crystal & space group & theory & remark & formation energy referenced to the I41/a phases of HfZrO$_4$ and ZrSnO$_4$ [meV atom⁻¹] \\
\hline
SnZr$_2$HfO$_8$ & I$\bar{4}$ & DFT (PBEsol) & doubtful: the cell and its end members may not have kept one structure & -0.294 \\